Compound  Space group  Case  Method  Remark  Result
two-atom system of uncharged H and Ne in free space  -  lowest electronic state found, head-on collision, by centre-of-mass energy  scalar-relativistic Hartree-Fock  not checked against measurements  r_min at 1 eV 1.491 Å; r_min at 3 eV 1.103 Å; r_min at 10 eV 0.671 Å; r_min at 30 eV 0.472 Å; r_min at 100 eV 0.3107 Å; r_min at 300 eV 0.1885 Å
aqueous conversion of [Ti(HCO3)(OH)3(H2O)2] (distorted octahedral, singlet, ligand bound by 1 O, protonated at O) to [TiO(HCO3)(OH)(H2O)2] (square pyramidal, singlet, ligand bound by 1 O, protonated at O)  -  balanced by liquid water; ligand, in any protonation state: carbonate  LC-ωPBE-D3(BJ)/SMD//B3LYP-D4 with no outer waters  not checked against measurements  Gibbs energy change under standard-state conditions at 25 °C 2.3 kJ mol⁻¹
ZrO2  Pca21  Sn on Zr's site  DFT-r2SCAN  -  QTAIM charge of the Sn atom with the defect in the 0 charge state 2.60 e; QTAIM charge of the Sn atom with the defect in the -2 charge state 1.56 e
the gas-phase oxidative addition Ru(cymene) + NH3 → RuH(cymene)(NH2)  -  cymene: p-cymene  ωB97M-V//ωB97X-D3(BJ) (ωB97X-V for some structures)  this method missed its lab check on activation energies  enthalpic barrier at 298 K from infinitely separated reactants along the triplet reaction path 13.9 kJ mol⁻¹
model SiOCH: methylated a-SiO2, 2.8 Si-CH3 nm⁻², 1.4 OH nm⁻²  -  reaction O-H* + Ru(tmm)(CO)3 → O-Ru(CO)3(tmm·H)* (Ru(tmm)(CO)3 = tricarbonyl(trimethylenemethane)ruthenium) at a full inhibitor layer of butyl(dimethylamino)dimethylsilane (bound by SiMe2(nBu)(NMe2) + H* → SiC6H15* + C2H7N; 0.7 per nm²), 1.45 nm² cell  HSE06-D3(BJ)//r2SCAN+rVV10  not checked against measurements; one patch of a glass that a learned potential made; the slab may have a lower form  reaction energy from the separated reactants to the adsorbed products 0.12 eV
Sc at the Σ5 symmetric tilt grain boundary on the (210) plane with [001] tilt axis in fcc Cu  -  substituting on the most open Cu site, one solute atom per 0.86 nm²  DFT-r2SCAN  this method missed its lab check  segregation energy relative to a substitutional site in bulk Cu (negative = favorable segregation) -0.82 eV
the reaction AlH(CH3)2I* → AlH(CH3)I* + CH3* on Al/Sc-terminated Al3Sc(111)  -  -  harmonic transition-state theory on rev-vdW-DF2  this method missed its lab check on barriers; only an estimate, as no saddle converged; further bonds break past the saddle  200 °C forward rate constant, log10(k/s⁻¹) 3.5; 300 °C forward rate constant, log10(k/s⁻¹) 5.2; 400 °C forward rate constant, log10(k/s⁻¹) 6.4; log10 of the backward rate constant in site⁻¹ s⁻¹ at 300 °C and unit coverages 4.8
Si–O bond cleavage in SiF3-OAs(OH)2 (a cluster model of As-doped oxide) by OH⁻ in aqueous solution  -  3 further explicit waters, etchant at 1 mol/L, associative path  ωB97M-V/SMD//B3LYP-D4  this method missed its lab check  Gibbs free energy of the third intermediate (adduct) relative to the separated reactants at 25 °C -37.1 kJ mol⁻¹; G(INT4, adduct) − G(separated reactants) at 25 °C -12.7 kJ mol⁻¹; ΔG(separated reactants → product complex) at 25 °C -69.0 kJ mol⁻¹
single hydrogen atom at an oxygen vacancy site in amorphous In-Ga-Zn oxide, cation ratio In:Ga:Zn = 4:1:1  -  mean over sites  DD-PBE0 + transition-state theory with r2SCAN prefactors  a learned potential made the glass; not checked against measurements; in r2SCAN it would probably ionise first at some sites  log10 k_hop(100 °C) in s⁻¹, minimum-E_a transfer of H from a metal cation to a lattice oxygen giving OH, charge state +1 -2.3; log10 k_hop(250 °C) in s⁻¹, minimum-E_a transfer of H from a metal cation to a lattice oxygen giving OH, charge state +1 2.0; log10 k_hop(400 °C) in s⁻¹, minimum-E_a transfer of H from a metal cation to a lattice oxygen giving OH, charge state +1 4.5
two-atom system of uncharged V and Tc in free space  -  lowest electronic state found, relative to the separate atoms  scalar-relativistic MP2  not checked against measurements  E_int at R = 0.7 Å 522.1 eV; E_int at R = 0.8 Å 287.9 eV; E_int at R = 0.9 Å 161.3 eV; E_int at R = 1 Å 90.47 eV; E_int at R = 1.1 Å 48.76 eV
gaseous Si(NH2)(NMe2)  -  name: amido(dimethylamido)silicon  ωB97M-V without VV10//ωB97X-D3(BJ)  -  net dipole moment 1.95 D
Si(001)-(2×1) with H on the surrounding sites and one subsurface Ge atom right under the reaction site  -  reaction Cl* + H* → HCl(g) (recombinative desorption) at neighbouring atoms of two dimers in one row (Si-Cl and Si-H), 2.36 nm² cell  rev-vdW-DF2//r2SCAN+rVV10  r2SCAN+rVV10 missed its lab check on barriers; the products lie above the transition state  activation energy barrier (E_a) 2.76 eV; overall activation energy, largest rise from any state to a later one, with desorption included 3.11 eV
gaseous IrO  -  name: iridium monoxide  r2SCAN-D4//ωB97X-D3(BJ)  not checked against measurements; includes a large, rough spin-orbit shift; a ground state's spin is unsure  E(neutral) − E(anion) with both at the neutral equilibrium geometry 2.21 eV; adiabatic electron affinity 2.22 eV
an O vacancy with added H near the interface of SiO2 on Si(001) (model 2)  -  0.8 Å into the Si from interface 1  HISS  one site in one model; the passivant doesn't stay bonded at the defect; includes a wider rearrangement of the stack; not checked against measurements  ΔE_rxn for passivation (ref. molecular H2, E_F at Si midgap, neg. = exothermic) 0.40 eV
amorphous In-Zn oxide (In:Zn = 1:2)  -  O atom (bonded to 3 In and 2 Zn; to 2 In and 2 Zn without the defect; 3.70 Å from the defect) at an O vacancy holding one H (charge -1; as H on metal; the missing O was bonded to 1 In and 3 Zn; nearest metals In at 1.9 Å, Zn at 1.9 Å, Zn at 2.3 Å, Zn at 2.4 Å and Zn at 3.6 Å)  DFT-r2SCAN  such values missed their lab check; a learned potential made the glass; it may ionize in a larger cell; metals trap two of the electrons, and in HSE06 such forms are almost never as stable as charge +1  NQCC C_Q for ¹⁷O -1.85 MHz; electric-field-gradient (EFG) asymmetry η 0.24
GeH2(SiH3)-SiH3 + 2 HF reaction (aqueous, Ge-Si cleavage, SiGe cluster model)  -  3 further explicit waters, etchant at 1 mol/L, its parts already together, direct path with no adduct  PBE0-D3(BJ)/SMD//B3LYP-D4  this method missed its lab check; the change with temperature is unreliable; ωB97M-V's barriers for Ge and SiGe are far above those from measured etch rates  per-bond log10 TST rate (rate in s⁻¹) for 1 M preassociated etchant at T = 80 °C -15.3